Simulation summary

Compound, Symmetry, Case, Theory, Remark, Result, lab value
Cu-Ga-Sn compound Cu2Ga3Sn, Cmmm, -, HSE06 hybrid DFT, -, calculated E_g 0.00 eV, -
gold nickel arsenide Au5NiAs, P4/mmm, -, HSE12s, -, electronic DOS in a window of about ±0.4 eV centered on the Fermi energy 0.384 states/eV per atom, -
rubidium copper manganese telluride RbCuMnTe2, I-4m2, under uniaxial strain of +1.2% in the [001] direction, HSE12s, -, largest local spin magnetic moment μ_spin 4.541 Bohr magnetons, -
scheelite LuNbO4, -, -, DFT (PBEsol), -, lowest zone-center optical phonon frequency (negative if imaginary) 99.76 cm-1; direction-averaged optical dielectric constant 5.042; n_∞ (orientational average) 2.245; birefringence n_∥ − n_⊥ relative to the optic axis -0.079, -
TeI4, I41/amd, +1.5% uniaxial strain along [001], DFT-LDA, doubtful, orientationally averaged effective hole mass (harmonic average) 1.459 mₑ, -
Pd-Al compound Pd5Al, Pmmn, -, DFT (PBEsol), without LO-TO splitting, highest Γ-point phonon frequency 243 cm-1, -
μ-Ta7Co6, -, pressurized to 3 GPa, TM, -, electronic DOS in a window of about ±0.4 eV centered on the Fermi energy 1.006 states/eV per atom, -
C2N2Te3, Pnma, -, HSEsol, -, calculated E_g 2.24 eV, -
Hf-Fe-Ir compound Hf4Fe3Ir, P4/mmm, -, DFT (PBEsol), -, unit-cell parameter a 3.137 angstrom; lattice constant c 12.59 angstrom; mass per unit volume 14.39 g cm⁻³; mean distance to the closest neighbouring atom 2.698 angstrom, -
silver gold germanide AgAu3Ge, C2/c, in the unit cell of AgAu3Sn, r2SCAN meta-GGA, -, electronic DOS in a window of about ±0.2 eV centered on the Fermi energy 0.273 states/eV per atom, -
Co-Ag-Ru-Al compound Co6AgRu2Al6, Fmmm, -, N12, doubtful: it includes the strain energy of another functional's geometry, heat of formation -0.38 eV per atom, -
Ag4Zn2SiGeSe4Te4, C2, -, DFT (PBEsol), -, heat of formation -0.21 eV per atom, -
HfSSe, P6_3mc, under uniaxial strain of +1.5% in the [1-100] direction, HSE06 hybrid DFT, -, calculated smallest valence-to-conduction band gap at the same k-point 2.321 eV, -
PtSSe, P63mc, -, rev-vdW-DF2, -, calculated E_g 0.19 eV, -
Ga4AlN3As2, Cm, in the unit cell of In4AlN3As2, HLE17, "doubtful: a control may not isolate what it is meant to, or may not be quite as described", electronic DOS in a window of about ±0.2 eV centered on the Fermi energy 0.085 states/eV per atom, -
B3N2P, Fmm2, pressurized to 3 GPa, rev-vdW-DF2, -, atomic volume 10.6 A^3/atom, -
As4Se5, P21/m, -, HSE06+D3, -, calculated E_g 2.12 eV, -
Sn2GeSi, R-3m, +1.2% (11-20) biaxial strain, PET-OMat-S (machine-learned potential), -, atomic volume 29.4 A^3/atom, -
YHfFe2CGe2, Cm, -, PET-OMat-S (machine-learned potential), -, arithmetic mean of the Voigt and Reuss shear moduli 71.01 GPa; polycrystalline Young's modulus (Hill) 182.2 GPa; Poisson's ratio (Hill) 0.283; longitudinal sound velocity v_l (polycrystalline) 5.268 km s⁻¹; aggregate shear-wave velocity V_S 2.898 km s⁻¹; θ_D from the mean sound velocity 389.5 K, -
β-Mn2V2O7, C2/m, -, GAM, -, lowest zone-center optical phonon frequency (negative if imaginary) 62.72 cm-1, -
Ni4Sn3Bi, Cm, -, DFT (PBEsol), -, heat of formation -0.25 eV per atom, -
manganese sulfide MnS2, P6_3mc, "-3.6% biaxial strain in (0001), no Poisson relaxation", r2SCAN+rVV10, -, electronic DOS in a window of about ±0.2 eV centered on the Fermi energy 0.155 states/eV per atom; spin polarization P close to the Fermi level -18.58 %; largest local spin magnetic moment μ_spin 3.018 Bohr magnetons; ⟨σ_∥⟩ (tension positive) -6.949 GPa, "unstrained MnS2 (pyrite, Pa-3): ordered moment 5 μB (for Mn)"
Mg5Cd, Amm2, on the lattice of Mg5In, DFT (PBEsol), -, electronic DOS in a window of about ±0.2 eV centered on the Fermi energy 0.376 states/eV per atom, -
Al7P6Sb, Cm, -0.75% uniaxial strain along [010], GFN1-xTB (tight binding), -, elastic strain energy 0.376 meV/atom; uniaxial stress (tension positive) -0.746 GPa, -